amorphous In-Ga oxide (In:Ga = 1:2), Ga atom (neighbours O at 1.83, 1.83 and 1.84 Å; H at 1.60 Å; nearest metal Ga at 3.10 Å; 1.6 Å from the defect) at an O vacancy holding one H (charge +1; as H on metal; the missing O was bonded to 1 In and 2 Ga; nearest metals Ga at 1.7 Å, In at 2.0 Å, Ga at 2.6 Å, Ga at 3.3 Å and In at 3.4 Å) by DFT (r2SCAN) (remark: such values missed their lab check; a learned potential made the glass) -> quadrupole coupling C_Q of ⁷¹Ga -9.7 MHz, field-gradient asymmetry η 0.45
amorphous Ga2O3, Ga atom (bonded to 4 O at 1.84 to 1.91 Å), sample 7, generated by quenching, no defect introduced by LAK on r2SCAN geometries (remark: such values missed their lab check; a learned potential made the glass) -> quadrupole coupling C_Q of ⁷¹Ga 18.2 MHz
amorphous oxide of Ga and Zn in the atomic ratio 5:1, Ga atom (bonded to 5 O; 3.34 Å from the defect) at an O vacancy holding one H (charge +1; as H on metal; the missing O was bonded to 3 Ga; nearest metals Ga at 1.6 Å, Ga at 2.0 Å, Ga at 3.0 Å, Ga at 3.1 Å and Zn at 3.3 Å) by LAK on r2SCAN geometries (remark: such values missed their lab check; a learned potential made the glass; includes a lasting rearrangement of the glass) -> quadrupole coupling C_Q of ⁷¹Ga -17.9 MHz
amorphous 2:3:1 indium-gallium-zinc oxide, Ga atom (bonded to 4 O; 2.93 Å from the defect) at an O vacancy holding two H (charge +2; as one H on metal and a hydroxyl; the missing O was bonded to 2 In and 1 Ga; nearest metals Ga at 1.8 Å, In at 2.1 Å, In at 2.5 Å, Ga at 2.9 Å and Zn at 3.1 Å) by DFT (r2SCAN) (remark: such values missed their lab check; a learned potential made the glass) -> quadrupole coupling C_Q of ⁷¹Ga 8.4 MHz, field-gradient asymmetry η 0.62
amorphous oxide of Ga and Zn in the atomic ratio 2:1, Ga atom (bonded to 4 O at 1.80 to 1.94 Å), sample 6, generated by quenching, no defect introduced by LAK on r2SCAN geometries (remark: such values missed their lab check; a learned potential made the glass) -> quadrupole coupling C_Q of ⁷¹Ga 20.8 MHz
amorphous 1:4:1 indium-gallium-zinc oxide, Ga atom (with a share of the trapped electrons; neighbours O at 1.85, 1.87 and 1.92 Å; nearest metal In at 2.67 Å; 1.46 Å from the defect) at an O vacancy holding one H (charge -1; as H on metal; the missing O was bonded to 1 In, 1 Ga and 1 Zn; nearest metals Ga at 1.5 Å, In at 1.8 Å, Zn at 2.3 Å, In at 3.4 Å and Ga at 3.6 Å) by LAK on r2SCAN geometries (remark: such values missed their lab check; a learned potential made the glass; metals trap two of the electrons, and in HSE06 such forms are almost never as stable as charge +1) -> quadrupole coupling C_Q of ⁷¹Ga 14.3 MHz, field-gradient asymmetry η 0.49
amorphous oxide of In and Ga in the atomic ratio 1:5, Ga atom (bonded to 4 O; to 5 O without the defect; 3.88 Å from the defect) at an O vacancy (charge 0; the missing O was bonded to 1 In and 2 Ga; nearest metals Ga at 1.3 Å, Ga at 1.4 Å, In at 2.6 Å, Ga at 3.3 Å and In at 3.7 Å) by HSE06 on r2SCAN geometries (remark: such values missed their lab check; a learned potential made the glass; the sign means little, as η is near 1) -> quadrupole coupling C_Q of ⁷¹Ga -15.2 MHz